HSE run on Rb2WClI2Br3 (Fmm2), under uniaxial strain of +1% in the [100] direction (remark: doubtful) finished: calculated min. direct gap = 0.304 eV
evGW0@r2SCAN run on Ag2ZnGeS2Se2 (Fmm2) finished: calculated min. direct gap = 1.075 eV
HSE03 run on C6H7NO3 (P2_1/m), under 1.5 GPa pressure finished: calculated min. direct gap = 4.069 eV
HSE run on Cs2Rb2HgSb2 (R-3m), -1% (0001) biaxial strain finished: calculated min. direct gap = 1.443 eV, reciprocal of the direction-averaged inverse hole effective mass = 1.189 m0, energy difference ΔE with respect to the unstrained lattice = 0.732 meV atom⁻¹, mean biaxial stress (tension positive) = -0.224 GPa
DFT-LDA run on BeHg3S4 (P-43m) finished: calculated min. direct gap = 0.603 eV
HSE run on ZnSe finished: calculated min. direct gap = 2.348 eV; vs measured: band gap 2.58 eV (298 K, direct)
HSE run on MgHg2ZnS4 (R3m) finished: calculated min. direct gap = 1.632 eV
HSE run on FeBiTe (P21/c) finished: calculated min. direct gap = 0.937 eV
GW (G₀W₀@PBEsol) run on BaPbAg2Te2F2 (P4mm) finished: calculated min. direct gap = 1.616 eV
SOGGA11-X run on Cd6S2SeTe3 (P3m1), under uniaxial strain of +1% in the [0001] direction finished: calculated min. direct gap = 2.467 eV
vdW-DF-cx run on Mg3CdZn3O7 (R3m), -1.2% (0001) biaxial strain finished: calculated min. direct gap = 0.665 eV
HSE06+D3 run on AsOF (Cc), under 2 GPa pressure finished: calculated min. direct gap = 5.478 eV